Simulation summary

| Compound | Space group | Theory | Result |
|---|---|---|---|
| Sn$_3$SiSeO$_7$ | C2 | r2SCAN | mean distance from O to its nearest neighbour 1.868 Å; mean distance from Se to its nearest neighbour 2.413 Å |
| La$_4$B$_2$O$_5$ | C2/m | PBEsol | mean distance from O to its nearest neighbour 1.684 Å |
| Ca$_4$Cu$_2$S$_5$O | C2/m | r2SCAN | mean distance from O to its nearest neighbour 2.001 Å; mean distance from S to its nearest neighbour 2.276 Å |
| Lu$_4$S$_5$O$_3$ | Cm | HSE06 | mean distance from O to its nearest neighbour 1.826 Å; mean distance from S to its nearest neighbour 2.250 Å |